Calculated properties

MgZr6Bi2 (P-62m); SevenNet-0 (machine-learned potential); volume: 23.7 Å³ per atom
Ag2InGaSe2Te2 (C2); PET-MAD-S 1.6 (machine-learned potential); volume: 29.3 Å³ per atom
Pt8CuAg3 (P-4m2); MACE-MPA-0 (machine-learned potential); volume: 17.1 Å³ per atom
Co7Ag3 (Amm2); DFT-PBEsol; volume: 12.5 Å³ per atom